DFT-HSE06 gives a Si dangling bond (backed by three Si) with added H near the interface of HfO2 on Si(001) (0.6 Å into the Si from interface 1, the upper (001) face of Si against HfO2) (remark: one site in one model; a lower structure may be missing; this method missed its lab check) a BE vs. interstitial H at depth 7.9 Å in Si (EF at Si midgap, positive = bound) of 2.42 eV and a binding energy Eb vs. H_i located 7.9 Å into the Si (EF at the Si CBM, positive = bound) of 2.07 eV.